Calculated properties

LDA (VWN)+SOC run on PtCu2 (space group P-3m1) finished: density of states within about 0.2 eV of the Fermi level = 0.371 states/eV per atom, mean Fermi velocity = 7.649 10⁵ m/s
hybrid DFT (HSE06) run on ZrCuSn (space group P63mc) finished: density of states within about 0.2 eV of the Fermi level = 0.370 states/eV per atom, shear modulus (Hill average) = 70.07 GPa, Young's modulus (Hill average) = 174.7 GPa, elastic constant C11 = 217.4 GPa, elastic constant C12 = 77.24 GPa, elastic constant C13 = 72.29 GPa